LAK on r2SCAN geometries predicts that an O atom (bonded to 1 In, 2 Ga and 1 Zn; to 1 In and 2 Ga without the defect; 2.88 Å from the defect) at an O vacancy holding one H (charge +1; as H on metal; the missing O was bonded to 1 In and 2 Ga; nearest metals In at 2.0 Å, Ga at 2.7 Å, Ga at 2.9 Å, Zn at 3.2 Å and Zn at 3.3 Å) in underdense amorphous InGaZnO$_4$ of density 4.75 g/cm³ (remark: such values missed their lab check; a learned potential made the glass; includes a lasting rearrangement of the glass) has a quadrupole coupling C_Q of ¹⁷O of -3.51 MHz.